First-principles data

trigonal scandium hafnium indium nitride (ScHf2In2N2) (space group P-3m1, #164), non-spin-polarized / DFT (r2SCAN) / shear modulus: 81.6 GPa / Young modulus: 205 GPa
tetragonal silver magnesium aluminum telluride (AgMg2AlTe4) (space group I-4, #82) / DFT (r2SCAN) / shear modulus: 15 GPa / Young modulus: 40 GPa